Simulation summary

r²SCAN on r²SCAN+rVV10 geometries gives a free-standing (001) film of 8 cation layers cut from polar orthorhombic (Pca21) HfO2 (polar axis c, with 2 × (O replaced by 2 F) on each face per 26 Å² cell, faces named by its polarization as cut) (remark: not checked against measurements) a relative energy of the parent bulk polymorph, referenced to bulk monoclinic P21/c of 61.7 meV per cation.
r²SCAN on r²SCAN+rVV10 geometries gives an isolated slab with 8 metal-atom layers built from bulk ferroelectric Pca21 ZrO$_2$ in the (011) orientation (polar axis along c, 1×2 cell, F⁻ adsorption on the positive face and F-for-O substitution on the negative face, 3 of each per 76 Å² cell) (remark: not checked against measurements) a relative energy of the parent bulk polymorph, referenced to bulk monoclinic P21/c of 50.0 meV per cation.
PBEsol on r²SCAN+rVV10 geometries predicts that an isolated slab with 8 metal-atom layers built from bulk ferroelectric Pca21 Hf$_{0.5}$Zr$_{0.5}$O$_2$ in the (101) orientation (c as the polar axis, Hf layers alternating with Zr layers, each surface carrying 3 adsorbed H$_2$O per 37 Å²) (remark: not checked against measurements) has a relative energy of the parent bulk polymorph, referenced to bulk monoclinic P21/c of 55.2 meV per cation.